GaTe, Bi substituting for Te in a sheet, 1 in 18 | rSCAN (remark: doubtful) | net spin moment of the cell: 1 μB
In$_2$PO$_5$ (P$\bar{1}$, #2), N atom occupying an O lattice site (N$_{O}$) (site 1 of 5), 1-in-20 replacement | r2SCAN | net spin moment of the cell: 1 μB | largest spin moment on one atom: 0.211 μB
ordered Mg$_{0.5}$Zn$_{0.5}$O (P3m1, #156), neutral Zn vacancy (V$_{Zn}$) (site 1 of 3), 36 atoms/cell | PBEsol | net spin moment of the cell: 1.925 μB | largest spin moment on one atom: 0.331 μB
ordered Mg$_{0.75}$Zn$_{0.25}$O (Cmmm, #65), Ag atom occupying a Zn lattice site (Ag$_{Zn}$), 1-in-4 replacement | PBEsol | net spin moment of the cell: 0.998 μB | largest spin moment on one atom: 0.412 μB
magnesite (magnesium carbonate) (R$\bar{3}$c, #167), B atom occupying a C lattice site (B$_{C}$), with 25% boron | PBE | net spin moment of the cell: 0.998 μB | largest spin moment on one atom: 0.265 μB
tantala (C2/m, #12), P atom occupying an O lattice site (P$_{O}$) (site 1 of 3), with 20% phosphorus | PBEsol (remark: doubtful) | net spin moment of the cell: 0.265 μB | largest spin moment on one atom: 0.098 μB
ordered MgGe$_{0.5}$Si$_{0.5}$N$_2$ (Pc, #7), neutral N vacancy (V$_{N}$) (site 4 of 4), 32 atoms/cell | mBJ | net spin moment of the cell: 1 μB | largest spin moment on one atom: 0.178 μB
LiMgVO4 (Cmcm), neutral Mg-on-V antisite, 28-atom cell | PBEsol (remark: doubtful) | net spin moment of the cell: 1.008 μB